Crystal & Symmetry & System & Method & Remark & Result \\
\hline
interstitial O near the a-HfO$_2$/a-In$_3$GaZn$_2$O$_8$ interface & - & 0.4 Å into the amorphous In3GaZn2O8 from interface 1, bonded to 1 Hf + 1 O + 2 Zn at charge 0, bonded to 2 In + 2 Zn at charge -2 & hybrid DFT (HSE06) & one site in one model; the glass itself may hold the carrier; not converged with the cell's size; this method missed its lab check & trap energy E$_T$ − E$_V$ for the 0/-2 transition, with respect to the a-In$_3$GaZn$_2$O$_8$ valence band 1.50 eV; (0/-2) charge transition level below the CBM of amorphous In$_3$GaZn$_2$O$_8$ 0.76 eV; trap energy E$_T$ − E$_V$ for the 0/-2 transition, with respect to the a-HfO$_2$ valence band 1.91 eV; (0/-2) charge transition level below the CBM of amorphous HfO$_2$ 3.65 eV \\
a-InGaZnO$_4$ (low density, 5.24 g/cc) & - & O atom (bonded to 1 In and 2 Ga; 2.97 Å from the defect) at an O vacancy (charge 0; the missing O was bonded to 1 Ga and 2 Zn; nearest metals Ga at 1.6 Å, Zn at 1.7 Å, Zn at 2.1 Å, Zn at 2.9 Å and Ga at 3.0 Å) & LAK on r2SCAN geometries & such values missed their lab check; a learned potential made the glass; includes a lasting rearrangement of the glass & ¹⁷O quadrupole coupling constant (C_Q) 5.40 MHz \\
gas-phase reaction AlMe2(OiPr) → AlHMe2 + Me2CO & - & - & ωB97M(2)//PBE0-D3(BJ) & not checked against measurements; the saddle lies below the separated products & ΔH^‡(298 K), single step 137.6 kJ mol⁻¹ \\
gas-phase dissociation GaMe3(NMe3) → GaMe2(NMe3) + CH3 & - & - & PBE0-D3(BJ)//ωB97X-D3(BJ) & not checked against measurements & 0 K bond dissociation energy 3.23 eV \\
wurtzite CdS & P63mc & H on S's site, with the pure elements as reservoirs & rev-vdW-DF2 with HSE06 band edges & not checked against measurements & E$_{form}$ (E$_F$ at midgap) 2.23 eV; equilibrium charge state for a mid-gap Fermi level 1 e \\
TaN & P-6m2 & Co diffusion via vacancies, on N's site, paired with a vacancy of N & HSE06 on r2SCAN geometries & not checked against measurements; a lower path may be missing; a hybrid on so coarse a k-mesh is unreliable in a metal; activation energies built on it missed their lab check & migration barrier within the (001) plane 4.27 eV; maximum saddle-point energy of the dopant-moving jumps, with the lowest dopant–vacancy pair as zero 4.27 eV \\
PH3 adsorbed on Cu(111) & - & - & detailed balance with unit sticking on RPBE//rev-vdW-DF2 & the same calculation in rev-vdW-DF2 missed its lab check on binding energies & log10 of the desorption rate constant in s⁻¹ at 200 °C 13.0; log10 of the desorption rate constant in s⁻¹ at 300 °C 13.3; log10 of the desorption rate constant in s⁻¹ at 400 °C 13.4 \\
interstitial Al in a-SiN:H with 20 at.% H & - & charge +1, mean over cells & RPA on r2SCAN's orbitals & not checked against measurements; the glass is a bond-switching model; may be too low, as a lower state was found; a lower path may be missing; the guest binds to a flaw of the glass in some cells; from 1 of 4 cells & ΔE$_m$ relative to r2SCAN for migration 10 Å from the lowest site 0.03 eV \\
the reaction CH2NH* → CHNH* + H* on Si-terminated HfSi(210) (axes b < c < a) & - & - & harmonic transition-state theory on r2SCAN+rVV10//rev-vdW-DF2 & the same calculation in rev-vdW-DF2 missed its lab check on barriers & log10 of the forward rate constant in s⁻¹ at 200 °C 6.7; log10 of the forward rate constant in s⁻¹ at 300 °C 7.9; log10 of the forward rate constant in s⁻¹ at 400 °C 8.7; log10 of the reverse rate constant in s⁻¹ at 300 °C, per site at unit coverages 8.8; common logarithm of the reaction probability per molecule striking the surface from the gas at 300 °C 0.0 \\
the gas-phase dissociation SeO2Cl → SeOCl + O & - & - & PBE0-D3(BJ)//ωB97X-D3(BJ) & not checked against measurements & 0 K bond dissociation energy 2.39 eV \\
the reaction CH3NHCH2C* → CH3NHCHC* + H* on Ni(111) & - & - & optB88-vdW//rev-vdW-DF2 & not checked against measurements & energy change of the surface reaction, each species adsorbed on its own -0.10 eV \\
free pair of neutral magnesium and cesium atoms & - & lowest electronic state found & scalar-relativistic r2SCAN & - & HOMO energy at 0.2 Å -2.37 eV; HOMO energy at 0.25 Å -2.18 eV; HOMO energy at 0.3 Å -2.20 eV; HOMO energy at 0.35 Å -2.19 eV; HOMO energy at 0.4 Å -1.84 eV; HOMO energy at 0.45 Å -2.57 eV \\